| compound | case | theory | remark | E(+1/-1) − EV in terms of the 4H-SiC valence band edge [eV] |
|---|---|---|---|---|
| interstitial H near the interfaces of SiO2 on 4H-SiC(0001) and (000-1) | 4.1 Å into the amorphous SiO2 from interface 2, the C face, (000-1), of 4H-SiC against SiO2, bonded to 1 O at charge +1, bonded to 1 Si at charge -1 | HISS | one site in one model; the same calculation in HSE06 missed its lab check | 2.98 |